Y2SiBr2 (space group P-3m1, No. 164) by r2SCAN+rVV10 => Y–Si nearest-neighbor distance 2.85 Å, Y–Br nearest-neighbor distance 2.95 Å